Compound & Symmetry & Case & Method & Remark & Result \\
\hline
bare Mo(110) & - & ordered monolayer of the alkyne C14H26 (R-C≡CH → RCC* + ½ H2, R = dodecyl), 4.09 molecules per nm², 2 per cell & optB88-vdW on rev-vdW-DF2 geometries & not checked against measurements; noisy by about 0.05 eV & work function of the uncoated surface 4.85 eV \\
In-Ga-O in the amorphous phase (In:Ga at. ratio 1:2) & - & O atom (bonded to 1 In and 2 Ga; 3.22 Å from the defect) at interstitial H (charge +1; as a hydroxyl; nearest metals Ga at 2.4 Å, Ga at 2.5 Å, In at 2.6 Å, In at 2.9 Å and In at 3.1 Å) & r²SCAN & such values missed their lab check; a learned potential made the glass & quadrupole coupling C_Q of ¹⁷O 4.14 MHz; field-gradient asymmetry η 0.77 \\
wurtzite GaN co-doped with Mg (12.5% of cation sites) and Ti (12.5% of cation sites) & - & stress-free, one quasi-random Ga36Mg6Ti6N48 cell & LDA & the same calculation in r2SCAN+rVV10 missed its lab check & optical permittivity perpendicular to c 6.09; optical permittivity along c 6.41 \\
the reactant complex of the gas-phase oxygen transfer RhCl3 + N2O → RhOCl3 + N2 & - & singlet & ωB97X-D3(BJ) & a ground state's spin is unsure & entropy at 298 K and 1 bar relative to the separated reactants -141.0 J/(mol K) \\
Ca–As pair (neutral atoms, isolated) & - & lowest electronic state found, relative to the separate atoms & scalar-relativistic ωB97M-V & not checked against measurements & interaction energy (1.1 Å apart) 75.46 eV; interaction energy (1.2 Å apart) 49.54 eV; interaction energy (1.3 Å apart) 32.82 eV; interaction energy (1.4 Å apart) 22.03 eV; interaction energy (1.5 Å apart) 14.98 eV; interaction energy (1.6 Å apart) 10.18 eV \\
OH⁻-induced rupture of the Si–Si bond in the model SiGe cluster SiH$_2$(OH)-Si(SiH$_3$)(GeH$_3$)$_2$ in water & - & 3 further explicit waters, etchant at 1 mol/L, direct path with no adduct & ωB97M-V/SMD//B3LYP-D4 & this method missed its lab check & gas-phase electronic part of the Gibbs energy barrier at 25 °C 59.3 kJ/mol; continuum solvation part of the Gibbs energy barrier at 25 °C 14.2 kJ/mol; zero-point part of the Gibbs energy barrier at 25 °C -7.7 kJ/mol; thermal enthalpy part of the Gibbs energy barrier at 25 °C -4.2 kJ/mol; entropic (-TΔS) part of the Gibbs energy barrier at 25 °C 9.4 kJ/mol \\
LaPd$_3$S$_4$ & Pm$\bar{3}$n, no. 223 & r2SCAN structure & LAK & - & ballistic conductance per area (across the (001) plane) 0.229 ×10¹⁵ S/m²; ballistic conductance per area (across the (110) plane) 0.255 ×10¹⁵ S/m²; ballistic conductance per area (across the (111) plane) 0.269 ×10¹⁵ S/m² \\
reaction Ni(PF3)4* → Ni(PF3)3* + PF3* on Al/Ni-terminated NiAl(110) precovered with 4.9 Al(CH3) per nm² & - & 1.64 nm² cell & harmonic transition-state theory on rev-vdW-DF2 & this method missed its lab check on clean surfaces' barriers; any barrier to entering the layer is left out; only an estimate, as no saddle converged & log10 of the reaction probability per collision from the gas (300 °C, if the layer doesn't block it) -6.9 \\
amorphous SiO$_2$ with an OH coverage of 4.1 nm⁻² & - & etch step (*O)2SiF2 + HCl(g) → (*O)SiClF2 + *OH (HCl breaking the Si-O back bond), at a site where one Si atom starts bonded to F at 1.58, F at 1.58, O at 1.59, O at 1.61 Å, 1.45 nm² cell & ωB97M-V//r2SCAN+rVV10 & r2SCAN+rVV10 missed its lab check on barriers; one patch of a glass that a learned potential made; one site of one small amorphous model; the reference surface relaxed to a lower form; the surface is metastable, as it has a lower form & activation barrier (from the adsorbed state) 1.40 eV; transition-state energy (relative to the separated reactants) 1.09 eV; reverse barrier 0.83 eV \\
clean (100) surface of silicon with p(2×2) ordering of buckled dimers & - & surface Si atom (bonded to 3 Si, and to Si of the adsorbate; 0.3 Å below the adsorbate-free surface's top heavy atom) beside intact adsorbed Si2Cl6, coverage 0.85 per nm² & HSE06 ΔSCF on r2SCAN+rVV10 geometries & its lab check passed, but had no case like this; at best metastable, as a reacted form is lower & core-level Si 2p3/2 binding energy (from the vacuum level of the adsorbate-free surface, calibrated to one measured line) 104.53 eV; core-level Si 2p3/2 binding-energy shift (relative to the substrate's own line) 0.23 eV \\
F-terminated β-Ga$_2$O$_3$(010) (11.6 F/nm²) & - & ligand transfer F* + CCl4 → Cl* + CFCl3, which hands Cl to a top Ga atom (originally bonded to 3 F and 2 O), 1.37 nm² cell & rev-vdW-DF2//r2SCAN+rVV10 & not checked against measurements; the surface is metastable, as it has a lower form & adsorption energy before reaction (negative if bound) -0.47 eV; reaction energy (from the separated reactants to the adsorbed products, before desorption) -0.41 eV \\
InGaZnO4 & P2/m & Pt on Ga's site, with its cations ordered, net spin 1 μB at charge +2 and 0 μB at charge +1 & DD-r2SCAN & such barriers missed their lab check, and real ones can be far lower & classical capture barrier from the configuration-coordinate curves (electron capture at charge +2) 0.97 eV; Marcus capture barrier (electron capture at charge +2) 1.17 eV; classical capture barrier from the configuration-coordinate curves (hole capture at charge +1) 0.00 eV; Marcus capture barrier (hole capture at charge +1) 0.00 eV \\
gas-phase dissociative electron attachment e⁻ + SnMe2Cl2 → SnMeCl2⁻ + CH3 & - & - & ωB97M-V//ωB97X-D3(BJ) & not checked against measurements & thermochemical threshold energy at 0 K -0.21 eV \\
decomposition of surface-bound CH$_3$CC(O)CCHCHC to surface-bound CH$_2$CC(O)CCHCHC and hydrogen adatom on Ir(111) & - & - & rev-vdW-DF2 & not checked against measurements & reaction energy (each species adsorbed separately) -0.24 eV \\
amorphous In-Ga-Zn oxide (In:Ga:Zn = 1:3:6) & - & O atom (bonded to 2 In and 1 Zn; 3.69 Å from the defect) at an O vacancy (charge 0; the missing O was bonded to 1 In, 1 Ga and 1 Zn; nearest metals Ga at 1.7 Å, In at 1.8 Å, Zn at 2.5 Å, Zn at 3.3 Å and Zn at 3.5 Å) & r²SCAN & not checked against measurements; a learned potential made the glass; with the core hole its sign may differ & initial-state O 1s binding-energy shift (relative to its element's mean in the defect-free film) -0.57 eV; initial-state O 1s binding-energy shift (relative to the same atom without the defect) -0.13 eV \\
ZB InAs & - & Sb$_{As}$, neutral, 1e20 defects/cm³, 300 K, relaxation-time approximation & HSE06 (partly with r2SCAN force constants) + T-matrix and Boltzmann transport & the same calculation in r2SCAN missed its lab check & phonon frequency (below which 50% of the heat is carried) 1.1 THz; phonon mean free path (below which 50% of the heat is carried) 430 nm \\